SiH2Cl2* → SiHCl2* + H* step on Si-terminated TaSi2(10-12) at a N(CH3)2 precoverage of 3.9 nm⁻², surface cell area 1.53 nm² by RPBE//rev-vdW-DF2 (remark: the layer rearranges into a higher form than its reference, and a lower one may exist; getting through the layer probably has a higher barrier; it binds differently on the clean surface) → transition-state destabilisation relative to the clean surface, both energies referenced to the gas (positive = less stable) 1.15 eV
the reaction (CH3)2NNH2* → CH3N(CH2)NH2* + H* on Ir(111) precovered with 7.8 Cl per nm², 1.03 nm² cell by RPBE//rev-vdW-DF2 (remark: the search may have missed a lower arrangement of the layer) → transition-state destabilisation relative to the clean surface, both energies referenced to the gas (positive = less stable) 1.36 eV
HCHO* → HCO* + H* step on ruthenium(0001) carrying 1.9 preadsorbed 1,3-cyclohexadiene (chd) molecules per nm², 1.59 nm² cell, chd: 1,3-cyclohexadiene by optB88-vdW//rev-vdW-DF2 (remark: the same calculation in rev-vdW-DF2 missed its lab check on clean surfaces' barriers; the clean surface's cell may differ in width) → transition-state destabilisation relative to the clean surface, both energies referenced to the gas (positive = less stable) -0.15 eV
the reaction Rh(EtCp)(chd)* → Rh(cyclo[CH2CHCHCHCHCH])(EtCp)* + H* on Rh(211) precovered with 11.2 H per nm², 1.78 nm² cell, chd: 1,3-cyclohexadiene by rev-vdW-DF2 (remark: this method missed its lab check on clean surfaces' barriers; the barrier may be far too high, as the path may not begin at the reactant's lowest pose; only an estimate, as no saddle converged; it binds differently on the clean surface; further bonds break past the saddle) → transition-state destabilisation relative to the clean surface, both energies referenced to the gas (positive = less stable) 1.18 eV
surface reaction NH3* → NH2* + H* on the (110) face of molybdenum with 1.1 preadsorbed C6H5CH3 per nm², surface cell area 1.75 nm² by optB88-vdW//rev-vdW-DF2 (remark: the same calculation in rev-vdW-DF2 missed its lab check on clean surfaces' barriers; the clean surface's cell may differ in width) → transition-state destabilisation relative to the clean surface, both energies referenced to the gas (positive = less stable) 0.08 eV